First-principles data

| compound | space group | system | functional | remark | result | measured |
|---|---|---|---|---|---|---|
| Al$_2$GaInAs$_2$Sb$_2$ | Fmm2, No. 42 | - | PBEsol | - | theoretical density 4.842 g cm⁻³; average distance from each atom to its closest neighbor 2.546 Å; lattice parameter along the a axis 8.490 Å; b lattice parameter 8.525 Å; cell length c 11.98 Å; average distance between Ga and its 4 nearest neighbours 2.550 Å | - |
| BaSrAlNbO6 | I4/mmm | - | PBEsol | doubtful | harmonic mean of the directional hole effective masses 1.407 m_e | - |
| Sr$_3$P$_4$ | Cc, No. 9 | Se$_\text{P}$ defect (8-fold site), 1 of 16 replaced | PBEsol | - | lattice parameter along the a axis 5.756 Å; b lattice parameter 17.20 Å; cell length c 7.733 Å; mean dopant–neighbour distance over the 2 closest atoms 2.603 Å; change in cell volume per atom 1.095 % | - |
| CuNiCo | P3m1, No. 156 | - | PW91 | - | density of states within about 0.4 eV of the Fermi energy 1.053 states/eV per atom; spin polarization near the Fermi level -62.31 %; largest single-site spin moment (m$_{max}$) 1.624 μB | - |
| CuCs$_3$O | P6$_3$/mmc, No. 194 | - | PBEsol | - | ΔH$_f$ -0.45 eV/atom | - |
| PdTiSi$_2$ | P2$_1$/m, No. 11 | - | PET-MAD-S 1.6 (machine-learned potential) | - | average volume per atom 14.9 Å³ per atom | - |
| WZn$_3$N$_4$ | Pmn2$_1$, No. 31 | - | SevenNet-l3i5 (machine-learned potential) | - | average volume per atom 12.6 Å³ per atom | - |
| NbTa$_5$N$_6$ | P$\bar{6}$, No. 174 | neutral V$_\text{Ta}$ defect (site 2 of 4), 36-atom supercell, elemental reference states | PBE | doubtful: it includes the strain energy of another functional's geometry | formation energy E$_f$ 3.79 eV | - |
| ordered Ga$_{0.5}$Al$_{0.5}$As | P3m1, No. 156 | Sn$_\text{Ga}$ defect (site 3 of 3), 1 of 9 replaced | PBE | doubtful | net spin magnetic moment per cell 0.375 μB; largest single-site spin moment (m$_{max}$) 0.053 μB | - |
| Al$_2$O$_3$ (aluminum(III) oxide) | - | slab model of the (100) surface, thickness ~12 Å, Ga replacing the outermost Al atoms | PBEsol | - | electron affinity χ 3.68 eV | - |
| Co$_2$FeO$_4$ | Fd$\bar{3}$m, No. 227 | - | rSCAN | - | net magnetic moment μ 1.37 μ_B/atom | saturation moment per atom = 0.143 μB (spinel) |
| PtSnS$_4$ | P2/m, No. 10 | - | LDA | doubtful: it includes the strain energy of another functional's geometry | ΔH$_f$ -0.54 eV/atom | - |